First-principles data

* monoclinic Rb$_3$W$_2$O$_8$ (C2/m, No. 12): HSE06 calculated direct gap E$_g$^dir 2.89 eV, density 4.84 g cm⁻³, energy relative to competing phases 107 meV/atom